Q: What does DFT (r2SCAN) give for Ca$_{2}$Ge (dicalcium germanide) [Pnma]?
A: The average frequency weighted by the Ca partial VDOS is 156 cm⁻¹ and the average frequency weighted by the Ge partial VDOS is 123 cm⁻¹.